Q: What does DFT-r2SCAN give for Pd12Al3Bi (space group P4/mmm)?
A: The interband imaginary permittivity ε″ at 3 eV is 13 and the interband imaginary permittivity ε″ at 5 eV is 5.7.

Q: What does DFT-r2SCAN give for Zr8C2N3 (space group C2/m)?
A: The interband imaginary permittivity ε″ at 0.5 eV is 50, the interband imaginary permittivity ε″ at 0.75 eV is 34, the interband imaginary permittivity ε″ at 1 eV is 28, the interband imaginary permittivity ε″ at 1.25 eV is 23, the interband imaginary permittivity ε″ at 1.5 eV is 20 and the interband imaginary permittivity ε″ at 2 eV is 14.

Q: What does DFT-r2SCAN give for Tb$_{4}$Ir$_{7}$Ge$_{6}$ (space group Im$\bar{3}$m)?
A: The interband imaginary permittivity ε″ at 0.5 eV is 37, the interband imaginary permittivity ε″ at 0.75 eV is 17, the interband imaginary permittivity ε″ at 1 eV is 4.7, the interband imaginary permittivity ε″ at 1.25 eV is 8.5, the interband imaginary permittivity ε″ at 1.5 eV is 11 and the interband imaginary permittivity ε″ at 2 eV is 18.

Task: estimate the DFT-r2SCAN result for HfCuZn (space group Immm).
Answer: interband imaginary permittivity ε″ at 3 eV 9.3 and interband imaginary permittivity ε″ at 5 eV 8.2

Q: What does r²SCAN+rVV10 give for PdBiSb (space group P4/nmm)?
A: The interband imaginary permittivity ε″ at 0.5 eV is 86, the interband imaginary permittivity ε″ at 0.75 eV is 85, the interband imaginary permittivity ε″ at 1 eV is 80, the interband imaginary permittivity ε″ at 1.25 eV is 41, the interband imaginary permittivity ε″ at 1.5 eV is 27 and the interband imaginary permittivity ε″ at 2 eV is 23.

Task: estimate the DFT-r2SCAN result for LaScMgGa (space group F$\bar{4}$3m).
Answer: interband imaginary permittivity ε″ at 3 eV 16 and interband imaginary permittivity ε″ at 5 eV 4.2

Task: estimate the r²SCAN+rVV10 result for Ba$_{4}$GaAs$_{4}$ (space group P4$_{2}$/nmc).
Answer: interband imaginary permittivity ε″ at 3 eV 5.8 and interband imaginary permittivity ε″ at 5 eV 8.5

Q: What does DFT-r2SCAN give for HfZr2P2 (space group P4/mbm)?
A: The interband imaginary permittivity ε″ at 0.5 eV is 62, the interband imaginary permittivity ε″ at 0.75 eV is 51, the interband imaginary permittivity ε″ at 1 eV is 46, the interband imaginary permittivity ε″ at 1.25 eV is 36, the interband imaginary permittivity ε″ at 1.5 eV is 26 and the interband imaginary permittivity ε″ at 2 eV is 15.

Task: estimate the DFT-r2SCAN result for YMg$_{2}$Ge (space group P4/mmm).
Answer: interband imaginary permittivity ε″ at 0.5 eV 18, interband imaginary permittivity ε″ at 0.75 eV 19, interband imaginary permittivity ε″ at 1 eV 19, interband imaginary permittivity ε″ at 1.25 eV 17, interband imaginary permittivity ε″ at 1.5 eV 15 and interband imaginary permittivity ε″ at 2 eV 20

Task: estimate the DFT-r2SCAN result for ordered Zr$_{0.5}$Ti$_{0.5}$Ir (space group Cmcm).
Answer: interband imaginary permittivity ε″ at 0.5 eV 33, interband imaginary permittivity ε″ at 0.75 eV 23, interband imaginary permittivity ε″ at 1 eV 28, interband imaginary permittivity ε″ at 1.25 eV 29, interband imaginary permittivity ε″ at 1.5 eV 29 and interband imaginary permittivity ε″ at 2 eV 24

Q: What does DFT-r2SCAN give for Y2NiZn5 (space group Cmcm)?
A: The interband imaginary permittivity ε″ at 3 eV is 8.2 and the interband imaginary permittivity ε″ at 5 eV is 6.6.

Q: What does DFT-r2SCAN give for CoNiSi4 (space group P4/mmm)?
A: The interband imaginary permittivity ε″ at 3 eV is 17 and the interband imaginary permittivity ε″ at 5 eV is 11.

Q: What does DFT-r2SCAN give for Bi$_{2}$HgNpO$_{8}$ (space group Cmmm)?
A: The interband imaginary permittivity ε″ at 0.5 eV is 2.6, the interband imaginary permittivity ε″ at 0.75 eV is 3.8, the interband imaginary permittivity ε″ at 1 eV is 3.3, the interband imaginary permittivity ε″ at 1.25 eV is 4.9, the interband imaginary permittivity ε″ at 1.5 eV is 5.5 and the interband imaginary permittivity ε″ at 2 eV is 1.6.

Q: What does DFT-r2SCAN give for Ba2Si (space group P-62m)?
A: The interband imaginary permittivity ε″ at 0.5 eV is 6.7, the interband imaginary permittivity ε″ at 0.75 eV is 6.0, the interband imaginary permittivity ε″ at 1 eV is 13, the interband imaginary permittivity ε″ at 1.25 eV is 15, the interband imaginary permittivity ε″ at 1.5 eV is 18 and the interband imaginary permittivity ε″ at 2 eV is 17.

Q: What does r²SCAN+rVV10 give for CaIn$_{3}$Bi$_{2}$ (space group C2/c)?
A: The interband imaginary permittivity ε″ at 3 eV is 11 and the interband imaginary permittivity ε″ at 5 eV is 3.9.

Task: estimate the r²SCAN+rVV10 result for Ag2SnAsTe4 (space group P2/m).
Answer: interband imaginary permittivity ε″ at 0.5 eV 11, interband imaginary permittivity ε″ at 0.75 eV 32, interband imaginary permittivity ε″ at 1 eV 38, interband imaginary permittivity ε″ at 1.25 eV 23, interband imaginary permittivity ε″ at 1.5 eV 40 and interband imaginary permittivity ε″ at 2 eV 42

Q: What does DFT-r2SCAN give for Sr$_{2}$Cu$_{3}$AuAl$_{4}$ (space group P$\bar{4}$m2)?
A: The interband imaginary permittivity ε″ at 3 eV is 4.6 and the interband imaginary permittivity ε″ at 5 eV is 4.8.

Task: estimate the DFT-r2SCAN result for Hf$_{3}$Pd$_{12}$Zn (space group P4/mmm).
Answer: interband imaginary permittivity ε″ at 0.5 eV 27, interband imaginary permittivity ε″ at 0.75 eV 20, interband imaginary permittivity ε″ at 1 eV 11, interband imaginary permittivity ε″ at 1.25 eV 12, interband imaginary permittivity ε″ at 1.5 eV 15 and interband imaginary permittivity ε″ at 2 eV 33

Task: estimate the DFT-r2SCAN result for Ti$_{3}$VCo$_{2}$ (space group P4/mmm).
Answer: interband imaginary permittivity ε″ at 0.5 eV 58, interband imaginary permittivity ε″ at 0.75 eV 38, interband imaginary permittivity ε″ at 1 eV 25, interband imaginary permittivity ε″ at 1.25 eV 26, interband imaginary permittivity ε″ at 1.5 eV 25 and interband imaginary permittivity ε″ at 2 eV 22

Q: What does DFT-r2SCAN give for MgPdAl (space group Pbcm)?
A: The interband imaginary permittivity ε″ at 0.5 eV is 81, the interband imaginary permittivity ε″ at 0.75 eV is 61, the interband imaginary permittivity ε″ at 1 eV is 46, the interband imaginary permittivity ε″ at 1.25 eV is 28, the interband imaginary permittivity ε″ at 1.5 eV is 22 and the interband imaginary permittivity ε″ at 2 eV is 16.

Task: estimate the DFT-r2SCAN result for YScPdZn (space group F$\bar{4}$3m).
Answer: interband imaginary permittivity ε″ at 3 eV 4.2 and interband imaginary permittivity ε″ at 5 eV 8.8

Q: What does DFT-r2SCAN give for Ta$_{3}$Mo$_{4}$Cr (space group P4/mmm)?
A: The interband imaginary permittivity ε″ at 0.5 eV is 60, the interband imaginary permittivity ε″ at 0.75 eV is 34, the interband imaginary permittivity ε″ at 1 eV is 33, the interband imaginary permittivity ε″ at 1.25 eV is 34, the interband imaginary permittivity ε″ at 1.5 eV is 34 and the interband imaginary permittivity ε″ at 2 eV is 26.

Q: What does DFT-r2SCAN give for Rh$_{2}$AuSi$_{4}$ (space group R$\bar{3}$m)?
A: The interband imaginary permittivity ε″ at 0.5 eV is 42, the interband imaginary permittivity ε″ at 0.75 eV is 30, the interband imaginary permittivity ε″ at 1 eV is 19, the interband imaginary permittivity ε″ at 1.25 eV is 14, the interband imaginary permittivity ε″ at 1.5 eV is 13 and the interband imaginary permittivity ε″ at 2 eV is 9.0.

Task: estimate the DFT-r2SCAN result for V$_{7}$Ge (space group Pm$\bar{3}$).
Answer: interband imaginary permittivity ε″ at 0.5 eV 117, interband imaginary permittivity ε″ at 0.75 eV 97, interband imaginary permittivity ε″ at 1 eV 73, interband imaginary permittivity ε″ at 1.25 eV 48, interband imaginary permittivity ε″ at 1.5 eV 34 and interband imaginary permittivity ε″ at 2 eV 31

Task: estimate the DFT-r2SCAN result for ordered Au$_{2}$Ga$_{0.5}$Al$_{0.5}$ (space group P2$_{1}$/c).
Answer: interband imaginary permittivity ε″ at 3 eV 9.4 and interband imaginary permittivity ε″ at 5 eV 4.8

Q: What does DFT-r2SCAN give for Pt$_{2}$GaBi (space group P2$_{1}$/m)?
A: The interband imaginary permittivity ε″ at 3 eV is 12 and the interband imaginary permittivity ε″ at 5 eV is 8.8.

Task: estimate the DFT-r2SCAN result for Co$_{2}$IrPd (space group P4/mmm).
Answer: interband imaginary permittivity ε″ at 0.5 eV 61, interband imaginary permittivity ε″ at 0.75 eV 64, interband imaginary permittivity ε″ at 1 eV 59, interband imaginary permittivity ε″ at 1.25 eV 47, interband imaginary permittivity ε″ at 1.5 eV 37 and interband imaginary permittivity ε″ at 2 eV 25

Q: What does DFT-r2SCAN give for Zr$_{4}$GeP$_{2}$ (space group Cmcm)?
A: The interband imaginary permittivity ε″ at 3 eV is 13 and the interband imaginary permittivity ε″ at 5 eV is 11.

Q: What does DFT-r2SCAN give for Ti$_{5}$Sn$_{2}$As$_{2}$ (space group Cmce)?
A: The interband imaginary permittivity ε″ at 0.5 eV is 81, the interband imaginary permittivity ε″ at 0.75 eV is 55, the interband imaginary permittivity ε″ at 1 eV is 39, the interband imaginary permittivity ε″ at 1.25 eV is 26, the interband imaginary permittivity ε″ at 1.5 eV is 21 and the interband imaginary permittivity ε″ at 2 eV is 15.

Q: What does DFT-r2SCAN give for Au4Zn5 (space group C2/m)?
A: The interband imaginary permittivity ε″ at 3 eV is 8.2 and the interband imaginary permittivity ε″ at 5 eV is 4.1.

Q: What does DFT-r2SCAN give for Hf$_{6}$InSb$_{2}$ (space group P$\bar{6}$2m)?
A: The interband imaginary permittivity ε″ at 0.5 eV is 43, the interband imaginary permittivity ε″ at 0.75 eV is 32, the interband imaginary permittivity ε″ at 1 eV is 28, the interband imaginary permittivity ε″ at 1.25 eV is 28, the interband imaginary permittivity ε″ at 1.5 eV is 31 and the interband imaginary permittivity ε″ at 2 eV is 23.

Q: What does DFT-r2SCAN give for Ti$_{6}$Ge$_{2}$As (space group P$\bar{6}$2m)?
A: The interband imaginary permittivity ε″ at 3 eV is 17 and the interband imaginary permittivity ε″ at 5 eV is 11.